Q: What does rev-vdW-DF2 give for the reaction SiOH* → OH* + Si* on Mo(111)?
A: The breaking O-Si bond distance at the TS is 2.38 Å, the absolute value of the transition-state imaginary frequency, frozen slab is 190 cm⁻¹, the q_ads(TS), net Bader charge is -0.78 e and the ΔZPE‡ (forward) is -0.04 eV.

Task: estimate the rev-vdW-DF2 result for the elementary step SiHOH* + * → OH* + SiH* on tetragonal MoSi2(112) with Si termination.
Answer: breaking O-Si bond distance at the TS 1.77 Å, absolute value of the transition-state imaginary frequency, frozen slab 119 cm⁻¹, q_ads(TS), net Bader charge -0.15 e and ΔZPE‡ (forward) -0.02 eV

Task: estimate the rev-vdW-DF2 result for the decomposition of adsorbed SiCl3OC(CH3)(CHC(CH3)(O)) to adsorbed acetylacetonate and adsorbed SiCl3 on the silicon-terminated (111) surface of CoSi2 (acac: acetylacetonate) (remark: DFT didn't follow the whole path).
Answer: breaking O-Si bond distance at the TS 1.79 Å, absolute value of the transition-state imaginary frequency, frozen slab 27 cm⁻¹, q_ads(TS), net Bader charge -1.61 e and ΔZPE‡ (forward) -0.05 eV